Calculated properties

## CsPd4Te2 in Cmmm, No. 65, (0 1 0) slab
RPBE results
remark: relaxed again to a volume 8% larger than its try's
adsorption energy of H by RPBE: 0.18 eV

## NdMo6S8 in R-3, No. 148, (11-20) slab
RPBE results
adsorption energy of H by RPBE: 0.19 eV

## Pt2NiAl in P4/mmm, No. 123, (1 1 1) slab
RPBE results
adsorption energy of H by RPBE: -0.47 eV
adsorption energy of OH by RPBE: -0.19 eV
adsorption energy of H less that of OH by RPBE: -0.29 eV

## MnPd8Cu2 in C2/m, No. 12, (5 1 -1) slab
RPBE results
adsorption energy of H by RPBE: -0.31 eV

## Li4PtAg4Sn3 in P3m1, No. 156, (0001) slab, slab: large
RPBE results
adsorption energy of H by RPBE: -0.18 eV
adsorption energy of S by RPBE: -1.14 eV
adsorption energy of H less that of S by RPBE: 0.96 eV

## PbLa3Sb4Se4S8 in Pm, (001) surface
RPBE results
remark: relaxed again to an a axis 15% longer than its try's
adsorption energy of H by RPBE: -0.80 eV
adsorption energy of OH by RPBE: 0.67 eV
adsorption energy of H less that of OH by RPBE: -1.47 eV

## Zr2Ge3 in Pmmn, (001) surface, slab: large
RPBE results
adsorption energy of H by RPBE: -0.03 eV
adsorption energy of OH by RPBE: 0.16 eV
adsorption energy of H less that of OH by RPBE: -0.19 eV

## α-WC, (10-10) slab
RPBE results
adsorption energy of H by RPBE: -1.35 eV

## LiNi5Zn2GeAs in R3m, (0001) surface
RPBE results
remark: relaxed again to a volume 8% larger than its try's
adsorption energy of H by RPBE: -0.57 eV

## Pt2GeSi in Pmc21, (100) surface
RPBE results
adsorption energy of H by RPBE: -0.51 eV
adsorption energy of CO by RPBE: -0.75 eV
adsorption energy of H less that of CO by RPBE: 0.25 eV

## LiSrCo25Ni15Al4B12 in R3m, (0001) surface
RPBE results
adsorption energy of H by RPBE: -0.46 eV

## In5Bi3O in I4/mcm, No. 140, (0 0 1) slab
RPBE results
remark: relaxed again to a c axis 6% longer than its try's
adsorption energy of H by RPBE: -0.07 eV
adsorption energy of OH by RPBE: 0.10 eV
adsorption energy of H less that of OH by RPBE: -0.16 eV

## Ni2GeSi in P2_1/c, No. 14, (1 0 0) slab, slab: large
RPBE results
adsorption energy of H by RPBE: -0.05 eV
adsorption energy of O by RPBE: 0.90 eV
adsorption energy of H less that of O by RPBE: -0.96 eV

## InV2O4 in I4_1/amd, No. 141, (1 1 0) slab, slab: large
RPBE results
adsorption energy of H by RPBE: 0.20 eV

## FeSn2 in I4/mcm, No. 140, (1 0 1) slab, slab: large
RPBE results
adsorption energy of H by RPBE: 0.12 eV
adsorption energy of CO by RPBE: -1.36 eV
adsorption energy of H less that of CO by RPBE: 1.48 eV

## LaCu4P2 in R-3m, No. 166, (10-17) slab
RPBE results
remark: relaxed again to a volume 11% larger than its try's
adsorption energy of H by RPBE: -0.46 eV
adsorption energy of CH3 by RPBE: 0.84 eV
adsorption energy of H less that of CH3 by RPBE: -1.29 eV

## TiNb2O3 in P4/mmm, (100) surface, slab: large
RPBE results
adsorption energy of H by RPBE: -0.39 eV

## MgTiPt2 in I4/mmm, No. 139, (1 1 2) slab
RPBE results
adsorption energy of H by RPBE: -0.25 eV

## Ni5As5Te3 in C2/m, No. 12, (0 0 1) slab
RPBE results
adsorption energy of H by RPBE: 0.41 eV

## hexagonal Fe2P, (11-21) slab
RPBE results
adsorption energy of H by RPBE: -0.58 eV
adsorption energy of OH by RPBE: -0.29 eV
adsorption energy of H less that of OH by RPBE: -0.28 eV

## Y6RhTe5 in C2/m, No. 12, (0 1 0) slab, slab: large
RPBE results
adsorption energy of H by RPBE: -0.62 eV
adsorption energy of CH3 by RPBE: 0.08 eV
adsorption energy of H less that of CH3 by RPBE: -0.70 eV

## MgNi4P2 in P4_2/mnm, No. 136, (2 1 1) slab
RPBE results
adsorption energy of H by RPBE: -0.44 eV
adsorption energy of CH3 by RPBE: 0.42 eV
adsorption energy of H less that of CH3 by RPBE: -0.86 eV

## NbW2Mo2As4 in P4/m, No. 83, (1 1 0) slab, slab: large
RPBE results
adsorption energy of H by RPBE: -0.24 eV
adsorption energy of S by RPBE: -1.08 eV
adsorption energy of H less that of S by RPBE: 0.84 eV

## Os3Ge3As4 in Im-3m, No. 229
RPBE results
adsorption energy of H by RPBE: -0.08 eV